Computed values

r2SCAN gives CaNi2GeSi (space group I4mm) an absorptive part ε2 of the interband dielectric function averaged from 800 to 2500 nm of 24.
r2SCAN gives Y2Pd2Sn (space group Cmmm) (remark: metallic, and in good metals electrons carry most of the heat) a ratio of bulk modulus to shear modulus of 2.83, a longitudinal elastic wave velocity (vl) of 4.17 km/s, a transverse speed of sound of 2.05 km/s, a Debye sound velocity vD of 2.30 km/s, a T_Debye of 243 K and a glass limit of κ_lat of 0.58 W m⁻¹ K⁻¹.
r2SCAN gives the 193Ir Mössbauer spectrum of IrSi64 (space group R-3m) an Ir IS vs. Ir metal of 0.01 mm/s.
r2SCAN predicts that Gd₂O₂Se (space group P6₃/mmc) has a mean local plus induced spin moment per Gd atom of 7 Bohr magnetons.